β-NaS by PBE (remark: doubtful) → total (electronic + ionic) dielectric constant 8.1
LaOF (space group F-43m) by PBEsol (remark: doubtful: it includes the strain energy of another functional's geometry) → energy relative to the R-3m phase 50.67 meV atom⁻¹
Rb<sub>2</sub>Se<sub>3</sub> (space group Cmc2<sub>1</sub>), uniaxial strain ∥ [010]: -2.25%, transverse dimensions constant by RPBE → calculated E<sub>g</sub> (direct) 0.894 eV
ScInAl2N4 (space group Pm) by PBE → ΔE<sub>f</sub> -1.03 eV atom⁻¹